First-principles data

Calculations on B2 TiFe with DFT-LDA yield a N(E) within ~0.2 eV of EF of 0.323 states/eV per atom and an average Fermi velocity of 4.486 10⁵ m/s.

With PET-MAD-S 1.6+D3(BJ) (machine-learned potential), we obtain for Rb4TiPtH12 in P-3m1 a formation energy per atom of -0.25 eV atom⁻¹.

Calculations on Ti2P4Te in P-6m2, hexagonal with DFT-LDA (remark: doubtful: it includes the strain energy of another functional's geometry) yield a formation energy per atom of 0.07 eV atom⁻¹.

Calculations on GaAl5N6 in Amm2, orthorhombic with DFT (PBEsol) yield an electron effective mass m* of 0.30 m0.

With DFT (PBEsol), we obtain for PbGeC2 in P-4m2, tetragonal a mass density of 8.541 g/cm3, a mean nearest-neighbour (NN) spacing of 2.077 Å, a unit-cell edge length a of 3.450 Å, a c-axis length of 4.963 Å and an average distance from the Ge site to its 4 nearest neighbors of 2.024 Å.

Calculations on Cd6S5Se in P3m1 with WC (remark: doubtful: it includes the strain energy of another functional's geometry) yield a formation energy per atom of -0.62 eV atom⁻¹.

Calculations on Hg3Zn3S5Te in P3m1, trigonal with Stillinger-Weber (force field) (remark: without LO-TO splitting) yield a maximum zone-center phonon frequency (no LO-TO splitting) of 442 cm-1.

With DFT (PBEsol), we obtain for ZnSnBi2 in R3m, rhombohedral a mean atomic volume of 33.6 A^3/atom.

Calculations on w-indium mononitride with GFN1-xTB (tight binding) yield a softest optical mode frequency at q = 0 (negative if unstable) of 67.94 cm-1.

Calculations on TaNbP2 in Pc, monoclinic with PET-OMat-S+D3(BJ) (machine-learned potential) yield a mean atomic volume of 15.5 A^3/atom.

Calculations on Fe2Pt3CoNi2 in Pmm2, orthorhombic with SCAN yield a N(E) within ~0.2 eV of EF of 0.407 states/eV per atom, a spin polarisation in the vicinity of the Fermi level of -25.05 % and a maximum local spin moment of 3.349 Bohr magnetons.

With r2SCAN meta-GGA, we obtain for Ta2Nb2C3Si in R3m (+1.5% uniaxial strain along [0001]) a N(E) within ~0.2 eV of EF of 0.482 states/eV per atom.